First-principles data

Crystal	Case	Functional	Remark	σ11 for bulk material strained to match the film (axis 1 along the 5.09 Å in-plane cell edge, tension positive) [GPa]	in-plane stress perpendicular to the 5.09 Å cell edge in the bulk crystal at the same strain (tensile positive) [GPa]	Absolute off-diagonal in-plane stress σxy of the equally strained bulk crystal (x ∥ 5.09 Å lattice vector) [GPa]
Pca2_1 HfO₂ (100) slab in vacuum (6 cation layers)	polar axis ∥ c, biaxial strain ε = +1.5%, uncapped	r2SCAN+rVV10	not checked against measurements	6.83	7.06	0.01